[RPBE ΔSCF on r2SCAN+rVV10 geometries] Ir(111) (clean surface), surface Ir atom (bonded to 9 Ir, and to C of the adsorbate; 0.1 Å above the adsorbate-free surface's top heavy atom; one of 2 alike) beside reacted CH2 (split into CH (on Ir) and H (on Ir)), at a coverage of 0.98/nm² (remark: other products may be lower): binding energy Eb of the iridium 4f7/2 level with respect to the Fermi energy after calibration to one experimental line = 60.58 eV, ΔBE(Ir 4f7/2) vs. the substrate peak = -0.23 eV